| Crystal | Symmetry | Case | Functional | Mean atomic volume of the crystalline phase from first-principles MD at 900 K [Å³ per atom] |
|---|---|---|---|---|
| Ga12PdTb4 | Im-3m | temperature: 900, phases: crystal | r2SCAN meta-GGA | 19.49 |